r2SCAN+U predicts that monoclinic SnCuO3 in Cc, No. 9 has a net spin moment of 0.00 μB per atom.